{"formula": "Tm3Mn3Ga2Si", "sg": "P-62m, #189", "xc": "DFT (r2SCAN)", "non-4f contribution to the total magnetic moment [μB per formula unit]": 0.00}